At the PET-OMat-S (machine-learned potential) level, a neutral zirconium monovacancy (V(Zr)) in TiZr2S6 (P-3m1) (pure-element reservoirs, 36-atom supercell) (remark: doubtful: it includes the strain energy of another functional's geometry) shows a formation energy of 8.87 eV.

At the r2SCAN level, FrK2NbO4 (I-42m) shows a formation energy of -2.37 eV/atom.